Calculated properties

r2SCAN predicts that thorianite (O$_{2}$Th) has a lattice constant a of 5.602 Å, a density of 9.973 g/cm³, a mean distance to the nearest neighbour of 2.426 Å, a shortest distance from Th to its first shell of neighbours of 2.426 Å and a longest distance from Th to its first shell of neighbours of 2.426 Å. As measured, it has a = 5.599 Å (fluorite, powder, 293 K, X-ray diffraction) and a density of 9.86 g/cm³ (298 K). B3LYP predicts that CsIrTe$_{2}$ (P6$_{3}$/mmc) has a lowest optical phonon at the zone centre (negative if imaginary) of 22.45 cm⁻¹. HSE06 gives Ba2SrAg (P4mm) an elastic constant C13 of 7.67 GPa, an elastic constant C33 of 22.24 GPa, an elastic constant C44 of 8.82 GPa, a Poisson's ratio (Hill average) of 0.242, a longitudinal speed of sound in a polycrystal of 2.415 km/s and a transverse speed of sound in a polycrystal of 1.409 km/s. r2SCAN gives AgGeY (P6$_{3}$mc) a formation energy of -0.69 eV per atom. HSE06 predicts that LaHgPO (P4/nmm) has a bulk modulus of 72 GPa. HISS predicts that LaNS$_{2}$Sc$_{2}$ (P-3m1) has a calculated band gap of 0.00 eV. PET-OMat-S (machine-learned potential) predicts that GaHf$_{2}$Mn$_{3}$ (R-3m) has a lowest optical phonon at the zone centre (negative if imaginary) of 120.0 cm⁻¹. PBEsol predicts that AlGa3Si2O10 (Pnn2) has a static dielectric constant of 8.5. r2SCAN gives BrF$_{2}$Rb (R-3m) a hole mass (harmonic mean over directions) of 2.879 m_e. r²SCAN+rVV10 predicts that Pb$_{3}$Se$_{5}$Zn$_{2}$ (R3m) (+2% (0001) biaxial strain) has a lowest optical phonon at the zone centre (negative if imaginary) of 20.45 cm⁻¹. PET-OMat-S (machine-learned potential) predicts that Ag2CuSn (Imm2) (remark: without LO-TO splitting) has a highest zone-center phonon frequency of 150 cm⁻¹. PBEsol predicts that Cs$_{2}$SSb$_{2}$SeTe$_{2}$ (P1) has a lowest optical phonon at the zone centre (negative if imaginary) of 15.56 cm⁻¹, a mean electronic relative permittivity of 6.846 and a long-wavelength refractive index (mean over directions) of 2.616. LDA gives ZrV2Mo3 (Cmmm) (on the lattice of TiV2Mo3) a density of states within about 0.2 eV of the Fermi level of 0.915 states/eV per atom. AM05 predicts that NbO-type NW has a density of states within about 0.2 eV of the Fermi level of 0.293 states/eV per atom. r²SCAN+D3(BJ) gives BBrClI (P2$_{1}$/m) (at a pressure of 3 GPa) a calculated band gap of 3.11 eV. WC gives PtRu$_{2}$W (P4/mmm) a formation energy of -0.17 eV per atom.